Computed values

Calculations on the aqueous conversion of [Sn(NH3)(OH)(H2O)2]⁺ (distorted seesaw, singlet) to [Sn(NH3)(OH)(H2O)3]⁺ (square pyramidal, singlet) (balanced by liquid water) with PBE0-D3(BJ)/SMD//B3LYP-D4 with no outer waters (remark: not checked against measurements) yield a standard Gibbs free energy change at 25 °C of 16.9 kJ mol⁻¹.